Simulation summary

Task: estimate the DFT-PBEsol result for the point defect V(Si)^{0} in Mg3RhAl3Si2 [P31m] (54-atom cell) (remark: doubtful).
Answer: density of states within about 0.4 eV of the Fermi energy 0.298 states/eV per atom

Q: What does DFT (LDA) give for the (101) surface of PdAg4Zn5 [P4/mmm] (12.1 Å film)?
A: The E_vac − E_F is 4.0 eV.

Task: estimate the PET-OMat-S (machine-learned potential) result for ordered Cd0.4Zn0.6Se0.4Te0.6 [Cm] (remark: without LO-TO splitting).
Answer: ω_max(Γ) 192 cm-1

Q: What does rVV10 give for a two-dimensional (2D) nanosheet of CoS2O6F2 [P-3] (1 layer)?
A: The electron effective mass is 6.64 m₀.

Task: estimate the HSE06+D3(BJ) result for the point defect P(S) (site 7 of 10) in Ta3NbMoS10 [Cm] (1 in 30) (remark: doubtful: the average over energy may be far from the value at the Fermi level itself, and can even change the other way).
Answer: density of states within about 0.4 eV of the Fermi energy 0.423 states/eV per atom

Task: estimate the AM05 result for the (010) surface of HfZr2TiN4 [C2/m] (7.9 Å film).
Answer: calculated E_g 0.0 eV

Q: What does r²SCAN+rVV10 give for the (11-20) face of InAl4N2P3 [R3m] (3.6 Å film)?
A: The calculated E_g is 2.2 eV.

Q: What does HISS give for the (010) face of CdHg4ZnS6 [Cm] (18.4 Å film)?
A: The calculated E_g is 1.8 eV.

Task: estimate the DFT-HSE06 result for the (100) face of NaAg2Cl3 [I4/mmm] (7.8 Å film).
Answer: electron affinity χ 3.2 eV

Q: What does DFT (LDA) give for the (10-10) face of NiCu2 [P-3m1] (10.8 Å film)?
A: The E_vac − E_F is 5.1 eV.

Q: What does HSE12 give for the (010) face of CaBiS2Br [C2/m] (6.0 Å film)?
A: The electron affinity χ is 3.6 eV.

Task: estimate the DFT (LDA) result for Ni substituting for Ru in YRuIrB2 [I-4m2] (1 in 5) (remark: doubtful: it includes the strain energy of another functional's geometry).
Answer: substitution energy -0.1 eV

Task: estimate the DFT-HSE06 result for the (110) face of Ta2Ru [P4/mmm] (6.7 Å film) (remark: doubtful: it includes the strain energy of another functional's geometry).
Answer: E_surf 2.8 J m-2

Task: estimate the r²SCAN+rVV10 result for the point defect V(In)^{0} in InGa3NAs3 [Pm] (32-atom cell, from the pure elements) (remark: doubtful: it includes the strain energy of another functional's geometry).
Answer: ΔE_f 2.8 eV

Task: estimate the DFT-PBEsol result for ordered Hf0.5Ti0.5Ge2 [C2/m].
Answer: θ_D from the mean sound velocity 379.9 K

Task: estimate the DFT-HSE06 result for Cd substituting for Pd in δ-Pd2Al3 [P-3m1] (1 in 18).
Answer: density of states within about 0.4 eV of the Fermi energy 0.196 states/eV per atom